At the PBEsol, from the optical spectrum level, SrZn4Al [Cmmm] (wavelength: 532, thickness: 10) shows a conduction-electron plasma energy of 5.73 eV. According to PBE, from the optical spectrum, 1T-LiTiS₂ [P3̄m1, no. 164] (wavelength: 633, thickness: 10) has a conduction-electron plasma energy of 3.69 eV. According to r2SCAN, from the optical spectrum, Li₂Cd₂Zn [R3̄m, no. 166] has a conduction-electron plasma energy of 7.45 eV. At the PBEsol, from the optical spectrum level, CaPd₂Zn₃ [P6/mmm, no. 191] (wavelength: 532, thickness: 10) shows a conduction-electron plasma energy of 6.05 eV. According to PBEsol, from the optical spectrum, LiMgIn [Pmma] (wavelength: 250, thickness: 10) has a conduction-electron plasma energy of 5.88 eV. According to r2SCAN, from the optical spectrum, LaGa₂Al₂ [I4/mmm, no. 139] (wavelength: 633, thickness: 10) has a conduction-electron plasma energy of 5.24 eV. According to PBEsol, from the optical spectrum, Ta₂Ga₆SnC [R3̄m, no. 166] (wavelength: 532, thickness: 10) has a conduction-electron plasma energy of 5.75 eV. According to r2SCAN, from the optical spectrum, CaGeB [P6̄m2, no. 187] has a conduction-electron plasma energy of 4.62 eV. According to r2SCAN, from the optical spectrum, HgZn₄Cl₆ [P4̄m2, no. 115] (wavelength: 633, thickness: 10) has a conduction-electron plasma energy of 3.36 eV. At the PBEsol, from the optical spectrum level, Ba5Nb2Pd4 [P4/mmm] (wavelength: 633, thickness: 10) shows a conduction-electron plasma energy of 2.36 eV. At the PBEsol, from the optical spectrum level, YThSe₂ [R3̄m, no. 166] (wavelength: 633, thickness: 10) shows a conduction-electron plasma energy of 5.56 eV. According to r2SCAN, from the optical spectrum, YCI [C2/m, no. 12] has a conduction-electron plasma energy of 2.92 eV. At the r2SCAN, from the optical spectrum level, Th5SbTe4 [I4/m] shows a conduction-electron plasma energy of 5.03 eV. At the r2SCAN+rVV10, from the optical spectrum level, Sc₂RhO₂ [I4/mmm, no. 139] shows a conduction-electron plasma energy of 3.46 eV. According to r2SCAN, from the optical spectrum, LiLu₂Ir [Fm3̄m, no. 225] has a conduction-electron plasma energy of 4.37 eV. According to PBE, from the optical spectrum, Hf₂Ru₃Si [P6₃/mmc, no. 194] (wavelength: 450, thickness: 10) has a conduction-electron plasma energy of 2.51 eV.